DFT results

| compound | space group | method | remark | heat of formation [eV/atom] | experimental value |
|---|---|---|---|---|---|
| FeVO4 | Immm | LAK | doubtful: it includes the strain energy of another functional's geometry | -2.12 | FeVO4 (P-1): formation enthalpy = -277.72 kcal/mol (298 K) |